{"formula": "HfZrO4", "sg": "Pc", "case": "Sr on Hf's site next to a vacancy of O, polar orthorhombic phase, Hf and Zr in alternate (001) planes, charge +1, spin 1/2, on the O site with 2 Hf and 1 Zr at a mean 2.11 Å, about C1 symmetry, nucleus: Sr with 7 O at 2.30 to 2.72 Å, part of the defect, 2.65 Å from the atom with the most spin", "xc": "r²SCAN on HSE06 geometries", "remark": "this charge is never the stable one; the isotropic part lacks core polarization", "a_iso(⁸⁷Sr) [MHz]": -3.60, "dipolar hyperfine coupling constant T of ⁸⁷Sr (A∥ = a_iso + 2T) [MHz]": -1.73}
{"formula": "the reaction Si2H6* → 2 SiH3* on Mo(110) precovered with 8.9 Cl per nm²", "case": "1.12 nm² cell", "xc": "harmonic transition-state theory on r²SCAN+rVV10//rev-vdW-DF2", "remark": "the same calculation in rev-vdW-DF2 missed its lab check on clean surfaces' barriers; the layer rearranges into a higher form than its reference, and a lower one may exist; any barrier to entering the layer is left out; only an estimate, as no saddle converged", "decadic logarithm of the reactive sticking coefficient at 300 °C in the absence of blocking by the layer": -12.5}